Simulation summary

Q: What does r²SCAN+D4 give for a substitutional Hg dopant in Al (aluminum) (site fraction 1/27)?
A: The average DOS within approximately ±0.4 eV of the Fermi level is 0.355 states/eV per atom.